Calculated properties

crystal & space group & case & method & remark & result \\
\hline
aqueous conversion of [Ca(C6H4O2)(OH)(H2O)5]⁻ (distorted dodecahedral, singlet, ligand bound by 2 phenolic O) to [Ca(C6H4O2)(OH)(H2O)5]⁻ (pentagonal bipyramidal, singlet, ligand bound by 1 phenolic O) & - & ligand, in any protonation state: catecholate & ωB97M-V/SMD//B3LYP-D4 with no outer waters & not checked against measurements & ΔG°(25 °C) 1.6 kJ mol⁻¹ \\
β-Si$_3$N$_4$(0001) surface terminated with 6.0 NH$_2$ and 6.0 NH per nm² & - & band of the antisymmetric C-H stretch of CH2 bonded to two C (one mode per cell) at the reacting site after the step Ru(chd)(CO)3 → Ru(chd)(CO)2* + CO (chd = 1,3-cyclohexadiene), 1.5 nm² supercell & rev-vdW-DF2 & the product may have lower forms & average interatomic distance in the bonds that stretch 1.107 Å \\
aqueous half-reaction [WOCl$_2$(OH)$_2$(H$_2$O)]⁻ + H⁺ + e⁻ → [WCl$_2$(OH)$_3$(H$_2$O)]⁻ & - & - & LC-ωPBE-D3(BJ)/SMD//B3LYP-D4 with no outer waters & the same calculation in ωB97M-V/SMD missed its lab check; the method's mean absolute error on like measurements is 0.44 V & E° vs SHE -0.57 V \\
amorphous SiO$_2$ slab bearing 4.1 OH per square nanometer of surface & - & band of the bend of OH bonded to Si (mixed with the motion of the slab's own bonds; the higher in wavenumber of 2 such; one mode per cell) at the reacting site before the step O-H* + Si(nPr)Cl3 → O-Si(nPr)Cl2* + HCl, 1.5 nm² supercell & r²SCAN+rVV10 & not checked against measurements; one small patch, and a learned potential made the glass; less sure, as it couples to atoms that were held & IR intensity per cell with the field normal to the surface 79 km/mol \\
diamond cubic Si & Fd-3m & Te on Si's site next to Zn on Si's site, charge 0, atom: Si with 3 Si at 2.34 to 2.36 Å and 1 Te at 2.59 Å, 2.6 Å from the defect & r²SCAN ΔSCF & such values missed their lab check; one k-point can split like atoms by about 0.3 eV; the frozen core may make Si's shifts 10 to 20% too large & Si 2p binding energy shift with respect to the pristine bulk 0.63 eV; initial-state Si 2p binding-energy shift with respect to the pristine crystal 0.71 eV; final-state relaxation contribution to the Si 2p BE shift from the perfect-lattice value -0.08 eV \\
N on Si's site with added H near the interface of pseudomorphic Si0.75Ge0.25 on Si(001) & - & 7.2 Å from interface 1 on the Si side & r2SCAN & one site in one model; not checked against measurements & E$_b$(H) at constant q = 0 (vs. free H atom, E$_b$ > 0 means bound) 2.92 eV; binding energy relative to an isolated H atom (positive if bound) with the Fermi level at the valence band maximum of Si$_{0.75}$Ge$_{0.25}$ 2.92 eV; binding energy relative to an isolated H atom with the Fermi level at midgap of Si$_{0.75}$Ge$_{0.25}$ (positive = bound) 2.92 eV; hydrogen binding energy referenced to the isolated atom in the n-type limit (Fermi energy at the CBM of Si$_{0.75}$Ge$_{0.25}$, positive if favorable) 2.76 eV \\
gaseous Rh(O2CH)3 & - & name: tris(formato)rhodium & binary-encounter-Bethe (BEB) theory on G0W0 levels//ωB97X-D3(BJ) & not checked against measurements & peak electron-impact TICS 20.8 Å²; position of the maximum in the electron ionisation cross-section 92 eV \\
a shorted capacitor of monoclinic (P21/c) Hf0.5Zr0.5O2 (001) between O-ended IrO2(100) electrodes & - & 8 cation planes thick, ordered alloy, clamped to the polar phase's lattice, twofold axis a along the polar phase's long axis, rutile IrO2 strained to fit the film, abrupt single-domain model & r²SCAN+rVV10 & not checked against measurements & out-of-plane zero-field polarization of the structure at the film center, relative to cubic fluorite 1.4 μC/cm²; mid-film electric displacement 2.0 μC/cm²; out-of-plane strain ε$_{zz}$ in the middle of the film (vs. bulk at the same in-plane lattice constants) 0.4 % \\